Compound; System; Method; Remark; C-H bond length in the transition state (breaking bond) [Å]; ν_imag of the transition state (magnitude, slab frozen) [cm-1]; net QTAIM charge on the adsorbate in the transition state [e]; ZPE(TS) − ZPE(reactant state) [eV]
the reaction Ru(acac)2(CO)2* → Ru(CH3C(O)CHC(CH2)O)(acac)(CO)2* + H* on Ru(0001) precovered with 15.7 Si per nm²; 1.59 nm² cell, acac: acetylacetonate; rev-vdW-DF2; "the search may have missed a lower arrangement of the layer; the barrier may be too low, as DFT didn't follow the whole path"; 1.68; 353; -1.01; -0.17
the reaction CCHCHC(O)CHC* → CCHC(O)CHCC* + H* on Mo(110); -; rev-vdW-DF2; -; 1.53; 968; -2.81; -0.16